Computed values

layered perovskite K2SrTa2O7 by DD-RSH-CAM -> calculated min. direct gap 5.763 eV
cubic MnCu2Ga in No. 216 by rSCAN -> average DOS within approximately ±0.2 eV of the Fermi level 0.317 states/eV per atom, mean Fermi speed 8.047 10⁵ m/s, spin polarization around the Fermi energy -9.92 %, maximum atom-resolved spin moment 3.704 μB
cubic nickel monogermanide in No. 198, +2% [111] uniaxial strain by DFT-LDA (remark: doubtful: the average over energy may be far from the value at the Fermi level itself, and can even change the other way) -> average DOS within approximately ±0.2 eV of the Fermi level 0.420 states/eV per atom
monoclinic Ba2Ca4Si3GeO14 in No. 6 by r2SCAN meta-GGA -> D_calc 3.578 g/cc, mean nearest-neighbor separation 1.835 Å, a 7.518 Å, b 7.302 Å, lattice constant c 7.705 Å, conventional unit-cell parameter β 116.5 deg
tetragonal Cd3Hg2S3Te2 in No. 119 by DFT (PBEsol) -> ΔE_f -0.4 eV/atom
trigonal In3AsSb2 in No. 164, P-3m1 chemical order, 17% hetero-pairs by HSE06 hybrid DFT -> calculated energy gap 0.0 eV
tetragonal carbon diselenide in No. 136 by optPBE-vdW -> average volume per atom 33 Å³/atom
cubic Hf2Ni6B in No. 225 by PBEsol+DMFT -> highest long-lived on-site d-electron moment in the paramagnetic (PM) phase 0.050 μB, largest instantaneous d-electron local moment 1.027 μB, quasi-particle mass in units of the bare band mass 1.171
orthorhombic Ga4BNAs4 in No. 44 by DFT (PBEsol) -> calculated energy gap 0.0 eV
trigonal GePt2S4Se2 in No. 156 by rev-vdW-DF2 -> average DOS within approximately ±0.2 eV of the Fermi level 0.172 states/eV per atom
orthorhombic V2Al5Fe in No. 65, at p = 2.5 GPa by DFT (PBEsol) -> magnetic moment 0.5 Bohr magnetons per atom
rhombohedral Mn2CrGeS6 in No. 146 by DFT (PBEsol) -> average DOS within approximately ±0.2 eV of the Fermi level 0.487 states/eV per atom, spin polarization around the Fermi energy -76.78 %, shear modulus (VRH average) 62.64 GPa, isotropic Young's modulus in the Voigt–Reuss–Hill (VRH) scheme 157.8 GPa, elastic tensor component C11 192.2 GPa, elastic tensor component C12 66.51 GPa
hexagonal Fe4GaAlN2 in No. 187 by DFT (PBEsol) -> magnetic moment 0.1 Bohr magnetons per atom
MgBi2O6 in P42/mnm by HSE06 hybrid DFT -> calculated min. direct gap 1.042 eV; vs expt.: band gap 1.8 eV (approximate, n-type conducting)
chalcopyrite AIS, -1.5% [110] uniaxial strain by DFT (PBEsol) (remark: doubtful: the gap is so narrow that the bands may be inverted) -> conduction-band effective mass 0.06 mₑ
triclinic InGa3Al2As2Sb4 in No. 1, -1% [010] uniaxial strain by HSE06 hybrid DFT -> longest Ga–neighbour distance in the first coordination sphere 2.678 Å, average strain perpendicular to the loading direction 0.138 %
tetragonal RhNi in No. 141 by r2SCAN meta-GGA -> average DOS within approximately ±0.2 eV of the Fermi level 1.559 states/eV per atom, mean Fermi speed 2.640 10⁵ m/s
NiZn2Cu5 in Pmmm by DFT (PBEsol) -> ΔE_f -0.1 eV/atom
cubic CoCuAs in No. 216 by DFT (PBEsol) -> average DOS within approximately ±0.2 eV of the Fermi level 0.872 states/eV per atom, mean Fermi speed 4.299 10⁵ m/s, shear modulus (VRH average) 32.51 GPa, isotropic Young's modulus in the Voigt–Reuss–Hill (VRH) scheme 91.23 GPa, elastic tensor component C11 180.2 GPa, elastic tensor component C12 145.1 GPa
hexagonal NbW2AlC2 in No. 194 by SevenNet-l3i5 (machine-learned potential) -> elastic tensor component C44 92.25 GPa, Voigt-Reuss-Hill Poisson ratio ν_VRH 0.356, v_L (polycrystal) 5.526 km s⁻¹, speed of sound (shear waves, polycrystal) 2.611 km s⁻¹, Debye temperature derived from elastic moduli 373.5 K
cubic RbK2P in No. 221 by SevenNet-l3i5 (machine-learned potential) -> ΔE_f -0.1 eV/atom
trigonal CV2 in No. 164, under uniaxial strain of +2.4% in the [0001] direction, other dimensions fixed by rMS-RPBEl -> average DOS within approximately ±0.2 eV of the Fermi level 0.408 states/eV per atom, mean Fermi speed 2.290 10⁵ m/s
Ag4Co3IrTe8 in R-3m, -3% biaxial strain in the (0001) plane by r2SCAN+SOC -> average DOS within approximately ±0.4 eV of the Fermi level 0.371 states/eV per atom
trigonal Ca3MnBi2O9 in No. 164 by HSE06 hybrid DFT -> average DOS within approximately ±0.4 eV of the Fermi level 0.070 states/eV per atom, spin polarization around the Fermi energy 9.50 %, maximum atom-resolved spin moment 3.076 μB